Computed values

Formula	Case	Method	Remark	Result
hydrogen interstitial (H_i) in a-In-Ga-Zn-O with In:Ga:Zn = 1:1:2	model 4 (162 atoms/cell), Fermi level at E_C, reservoir ½H2	DFT-HSE06	a learned potential made the glass; not checked against measurements	formation energy at the most stable site (charge +1) -1.29 eV; formation energy at the most stable site (charge -1, counting only the hydride at -1) 0.52 eV
O vacancy in amorphous In–Ga–Zn–O with a cation ratio In:Ga:Zn of 1:3:2	model 1 (168 atoms/cell), Fermi level at E_C, reservoir ½O2	HISS	a learned potential made the glass; not checked against measurements; corrected for the glass's own relaxation	formation energy at the most stable site (charge +2) 3.47 eV
missing oxygen atom in a low-density amorphous InGaZnO4 network of 5.24 g/cm³	sample mean, E_F at the conduction-band edge, referenced to ½O2	DD-PBE0	a learned potential made the glass; not checked against measurements	formation energy at the most stable site (charge +2) 3.43 eV; formation energy at the most stable site (charge 0) 2.45 eV
interstitial H in amorphous In-Ga-Zn oxide (In:Ga:Zn = 1:1:4)	156-atom sample no. 5, Fermi level at the conduction band minimum, against ½H2	DD-PBE0	a learned potential made the glass; not checked against measurements	formation energy at the most stable site (charge +1) -0.61 eV; formation energy at the most stable site (charge -1, counting only the hydride at -1) 0.23 eV